Task: estimate the r²SCAN+rVV10 result for scandium and vanadium co-doped ZrO2, antipolar orthorhombic phase (Pbca), at 3.12% and 3.12% of cation sites, respectively (0 GPa, Zr30ScVO64 quasirandom supercell, single configuration) (remark: not checked against measurements).
Answer: relative energy with respect to the ferroelectric Pca2_1 phase -4.8 meV per formula unit

Q: What does r²SCAN on HSE06 geometries give for the Ga_Al-Zr_Al associate in wurtzite aluminum nitride (P6_3mc) (charge 0, spin 1/2, about Cs symmetry, nucleus: N with 3 Al at 1.85 to 1.87 Å and 1 Zr at 2.14 Å, 2.14 Å from the atom with the most spin) (remark: the sign means little, as η is near 1)?
A: The e²Qq/h (¹⁴N) is 0.56 MHz.

Task: estimate the r2SCAN result for a Ga atom (with a share of the trapped electrons; neighbours O at 1.81, 1.86 and 1.89 Å; nearest metal In at 2.66 Å; 2.52 Å from the defect) at an O vacancy holding one H (charge -1; as H on metal; the missing O was bonded to 1 In, 1 Ga and 1 Zn; nearest metals Zn at 1.5 Å, In at 2.1 Å, Ga at 2.5 Å, Zn at 3.3 Å and Zn at 3.4 Å) in amorphous In-Ga-Zn-O (In:Ga:Zn = 5:1:3) (remark: not checked against measurements; a learned potential made the glass; it may ionize in a larger cell; metals trap two of the electrons, and in HSE06 such forms are almost never as stable as charge +1; without the cell's charged background, about 0.2 eV higher per unit of positive charge; with the core hole its sign may differ).
Answer: Ga 1s BE shift (initial state only) vs. mean Ga BE of the defect-free film -0.16 eV and change in the atom's initial-state Ga 1s binding energy on introducing the defect 0.27 eV

Task: estimate the HSE06 ΔSCF on r²SCAN+rVV10 geometries result for a C atom (in a molecule with no bond to the surface; bonded to 2 H, C and Si) of intact adsorbed Si(nPr)(OMe)3 on β-Si3N4 (0001) facet functionalized with NH2 at 6.0/nm² and NH at 6.0/nm² (adsorbed at an areal density of 0.67/nm²) (remark: its lab check passed, but had no case like this).
Answer: C 1s binding energy (referenced to the vacuum level of the adsorbate-free surface, calibrated to one measured line) 289.04 eV

Task: estimate the ωB97M-V/SMD//B3LYP-D4 result for aqueous silicon–hydrogen bond oxidation in the Si(SiH3)3–H cluster model of Si with H2O2 as the oxidizer (explicit solvation by 2 extra waters, 1 molar etchant, oxidation in more than one elementary step) (remark: this method missed its lab check).
Answer: in vacuo electronic energy contribution to the free energy of activation at 25 °C 137.8 kJ mol⁻¹, implicit solvation contribution to the free energy barrier at 25 °C -32.1 kJ mol⁻¹, zero-point correction to the Gibbs free energy barrier at 25 °C -7.6 kJ mol⁻¹, finite-temperature enthalpy correction to the Gibbs free energy barrier (without ZPVE) at 25 °C 4.2 kJ mol⁻¹ and entropic barrier −TΔS‡ at 25 °C 39.9 kJ mol⁻¹

Q: What does optB88-vdW//rev-vdW-DF2 give for the reaction Ni(CH2CHCH2)(Cp)* → Ni(CH2CHCH2)* + (Cp)* on Ni/Si-terminated NiSi(111) precovered with 2.6 Si per nm² (slab cell with a surface area of 1.16 nm²) (remark: the same calculation in rev-vdW-DF2 missed its lab check on clean surfaces' barriers; DFT didn't follow the whole path)?
A: The ETS − EIS, with the adsorbed reactant as initial state is 0.84 eV.

Q: What does rev-vdW-DF2 on r²SCAN+rVV10 geometries give for the reaction Si-O + HBr → Si-Br + H-O of one molecule with one Si-O bond in HfSiO4 glass (3-bond average, typical sites) (remark: the same calculation in r2SCAN+rVV10 missed its lab check on reaction energies; a learned potential made the glass; the search is unsure in glasses with a metal; many such bonds gave no path; at some sites the attacked bond doesn't fully break)?
A: The ΔEr with respect to the isolated gas molecule and the empty glass host (exothermic if < 0) is 1.05 eV.

Task: estimate the LAK on r²SCAN geometries result for an O atom (bonded to 4 In; 2.66 Å from the defect) at an O vacancy with one H 2.5 Å away (charge -1; as H on metal; the missing O was bonded to 1 In and 3 Zn; the metals nearest to the vacant site are In at 1.6 Å, Zn at 1.8 Å, Zn at 1.8 Å, Zn at 2.1 Å and In at 3.4 Å) in amorphous In-Zn oxide (In:Zn = 1:2) (remark: such values missed their lab check; a learned potential made the glass; it may ionize in a larger cell; metals trap two of the electrons, and in HSE06 such forms are almost never as stable as charge +1).
Answer: C_Q(¹⁷O) -1.71 MHz

Task: estimate the rev-vdW-DF2 result for the band of the symmetric Mo-C stretch of CH3 bonded to three Mo (one mode per cell) at the reacting site before the step Me* + H* → CH4 (earlier: CH4 dissociates at a bond to H) on Mo(110) (clean) (1.1 nm² per periodic cell).
Answer: bond length averaged over the stretching bonds 2.346 Å

Task: estimate the binary-encounter-Bethe (BEB) theory on G0W0 levels//ωB97X-D3(BJ) result for gaseous Ni(vtms)(CO)3 (name: tricarbonyl(vinyltrimethylsilane)nickel) (remark: not checked against measurements).
Answer: total ionization cross section at an incident electron energy of 50 eV 28.1 Å², total ionization cross section at an incident electron energy of 70 eV 30.5 Å², total ionization cross section at an incident electron energy of 100 eV 30.5 Å², total ionization cross section at an incident electron energy of 200 eV 25.6 Å², total ionization cross section at an incident electron energy of 500 eV 15.9 Å² and total ionization cross section at an incident electron energy of 1000 eV 9.86 Å²

Q: What does HSE06 ΔSCF on r²SCAN+rVV10 geometries give for a Cl atom (bonded to Hf; one of 2 alike) of intact adsorbed HfCl4 on bare In0.5Ga0.5As(110) (coverage 0.69 per nm²) (remark: its lab check passed, but had no case like this; the alloy is an ordered stand-in)?
A: The Cl 2p3/2 binding energy (referenced to the vacuum level of the adsorbate-free surface, calibrated to one measured line) is 203.61 eV.

Q: What does PBEsol on r²SCAN+rVV10 geometries give for a free-standing (001) film of 6 cation layers cut from polar orthorhombic (Pca21) Hf0.5Zr0.5O2 (polar axis c, Hf and Zr in alternate planes, 1×2 cell, with 2 × (OH⁻ added on the positive face and H⁺ added on the negative face), doped with 1 Ba for Hf and 1 O vacancy per 53 Å² cell, dopants in the outermost cation layer at the polarization's negative face) (remark: not checked against measurements)?
A: The Ba solution energy with rock-salt BaO as the Ba source and monoclinic HfO2 as the sink is -2.066 eV per Ba.